formula  symmetry  case  functional  result
Mg3GeN  Pm-3m, no. 221  -  r2SCAN+SOC  density of states within about 0.2 eV of the Fermi level 0.554 states/eV per atom
Hf2NbTiN2  Amm2, no. 38  -  LDA  density of states within about 0.2 eV of the Fermi level 0.446 states/eV per atom
HfZn2  P-3m1  -  optB86b-vdW  density of states within about 0.2 eV of the Fermi level 0.379 states/eV per atom
ordered Hf0.75Zr0.25N  Pmm2, no. 25  -  OFR2  density of states within about 0.2 eV of the Fermi level 0.268 states/eV per atom
Hf3Sn  Pm-3n  on the lattice of Nb3Sn  r²SCAN  density of states within about 0.2 eV of the Fermi level 0.984 states/eV per atom
HfTe2S  P21/m  -  mBEEF  density of states within about 0.2 eV of the Fermi level 0.218 states/eV per atom
L12 TaRh3  -  uniaxial strain ∥ [001]: +2.4%, transverse dimensions constant  HISS+SOC  density of states within about 0.2 eV of the Fermi level 0.301 states/eV per atom; mean Fermi velocity 7.216 10⁵ m/s; energy relative to the unstrained cell 11.70 meV/atom; uniaxial stress, positive in tension 11.00 GPa
SrCo3Ga2  P6/mmm  on the lattice of SrIr3Ga2  PBEsol  density of states within about 0.2 eV of the Fermi level 1.450 states/eV per atom; spin polarisation near the Fermi level -68.99 %; largest spin moment on one atom 0.991 μB
Ti3IrGa5  P-62m  on the lattice of Zr3IrGa5  LDA  density of states within about 0.2 eV of the Fermi level 0.722 states/eV per atom
V2Mo3  R-3m, no. 166  -  PBEsol  density of states within about 0.2 eV of the Fermi level 0.609 states/eV per atom; shear modulus (Hill average) 95.00 GPa; Young's modulus (Hill average) 252.7 GPa; elastic constant C11 369.0 GPa; elastic constant C12 175.7 GPa; elastic constant C13 201.5 GPa
SrMgPd2Zn2  P-3m1, no. 164  -  HSE06  density of states within about 0.2 eV of the Fermi level 0.359 states/eV per atom
Li4NiZn3  P4/mmm, no. 123  -  HSE06  density of states within about 0.2 eV of the Fermi level 0.305 states/eV per atom
Os6AlSi  P4/mmm, no. 123  in the unit cell of Ni6AlSi  r2SCAN+rVV10  density of states within about 0.2 eV of the Fermi level 1.019 states/eV per atom
MoPdGeSi  Pmn21  -  optB86b-vdW  density of states within about 0.2 eV of the Fermi level 0.727 states/eV per atom
Sc2Co  I4/mcm, no. 140  in the unit cell of Nb2Co  LDA  density of states within about 0.2 eV of the Fermi level 1.257 states/eV per atom
TiMo2N  P4/nmm, no. 129  -  HSE06  density of states within about 0.2 eV of the Fermi level 0.380 states/eV per atom
MgCoNi2C  P4/mmm, no. 123  -  LDA (VWN)  density of states within about 0.2 eV of the Fermi level 0.673 states/eV per atom
Mo2CoB2  Immm, no. 71  -  HISS  density of states within about 0.2 eV of the Fermi level 0.383 states/eV per atom
Ca2RhPdGa  Imm2, no. 44  -  AM05  density of states within about 0.2 eV of the Fermi level 0.433 states/eV per atom
Ni3S  Cmcm  -  BEEF-vdW  density of states within about 0.2 eV of the Fermi level 1.013 states/eV per atom
tantalum disulphide  R-3m, no. 166  uniaxial strain ∥ [1-100]: -2.4%, transverse dimensions constant  r2SCAN+SOC  density of states within about 0.2 eV of the Fermi level 0.478 states/eV per atom; mean Fermi velocity 5.464 10⁵ m/s
Sc2GeTe  R-3m, no. 166  -  r²SCAN  density of states within about 0.2 eV of the Fermi level 0.139 states/eV per atom; Drude plasma energy (mean over directions) 2.158 eV; Drude plasma energy (in the basal plane) 2.195 eV; Drude plasma energy (along c) 2.082 eV; resistivity times mean free path, ρλ (mean over directions) 60.74 10⁻¹⁶ Ω m²; resistivity times mean free path, ρλ (in the basal plane) 58.89 10⁻¹⁶ Ω m²
Heusler TaCo2Ga  -  -3.6% equibiaxial strain in (001), other strain components zero  PBEsol+SOC  density of states within about 0.2 eV of the Fermi level 0.667 states/eV per atom; largest spin moment on one atom 0.785 μB; largest orbital moment on one atom, in size 0.045 μB
Nb2InC  R3m  -  HSE06  density of states within about 0.2 eV of the Fermi level 0.353 states/eV per atom; mean Fermi velocity 5.494 10⁵ m/s